Calculated properties

We ran LDA on L12 Pd$_3$Au (remark: doubtful) and found that its mean carrier speed at the Fermi energy is 2.452 10⁵ m/s.
Measurements on unstrained In2 O6 Zn3 (lamellar, wurtzite-type ZnO slabs interspersed with InO3 lamella, R-3m) find a band gap of 2.6 eV. When In2 O6 Zn3 (space group R3m) ((0001) biaxial strain, ε$_∥$ = +3%, ε$_⊥$ = 0) is calculated with r2SCAN0, the calculated bandgap energy is 3.2 eV.